compound; system; functional; remark; final-state energy relative to the isolated neutral site and gas-phase H₂ [eV]
O vacancy near the o-Hf₀.₅Zr₀.₅O₂(100)/a-SiO₂ interface; 1.8 Å into the amorphous SiO2 from interface 1, total charge 0, reaction: Si-Si + H2 → Si-H + H-Si; RPBE; "one path at one site in one model; the products have a lower arrangement; not checked against measurements"; 1.14